DFT results

Crystal, Space group, Case, Method, Calculated largest eigenvalue gap in the neighborhood of the Fermi level [eV], Calculated HOMO-LUMO gap [eV]
Cd6MgS3Te4, R3m, "point defect v_Te (q = 0) (site 3 of 4), supercell of 42 atoms", HSE, 0.776, 0.776